First-principles data

When niobium disilicide (NbSi2) (P3212) is calculated with rev-vdW-DF2, the density of states within about 0.4 eV of the Fermi level is 0.324 states/eV per atom.
When P substituting for Si (next to 4 Sn) in SiSn (R3m) (doped with 25% phosphorus) is calculated with DFT (PBE), the density of states within about 0.4 eV of the Fermi level is 0.198 states/eV per atom.